DFT results

r2SCAN gives Sn2C5Si in P3m1 an atomic volume of 12.4 Å^3/atom.

PET-OMAD-S (machine-learned potential) gives PdNiIn3 in P3m1 an atomic volume of 18.5 Å^3/atom.